1. rhombohedral Ti2Ru3Bi2 (R3m): MVS harmonic average of the effective mass of holes over crystal directions 0.488 mₑ
2. monoclinic MnNiN (P2/m), (1,1) superlattice: DFT-PBEsol net magnetization 0.51 μB/atom